Simulation summary

## BN (space group P6_3mc, no. 186), hexagonal wurtzite, tensile loading parallel to [2-1-10], cell otherwise free to deform
r2SCAN meta-GGA results
remark: past the first instability in r2SCAN
bond distance r_B–N (bond with the largest elongation, ε_tensile = 17.5%): 1.750 angstrom
bond distance r_B–N (bond with the largest elongation, ε_tensile = 20%): 1.782 angstrom
bond distance r_B–N (bond with the largest elongation, ε_tensile = 22.5%): 1.816 angstrom
bond distance r_B–N (bond with the largest elongation, ε_tensile = 25%): 1.849 angstrom
bond distance r_B–N (bond with the largest elongation, ε_tensile = 27.5%): 1.884 angstrom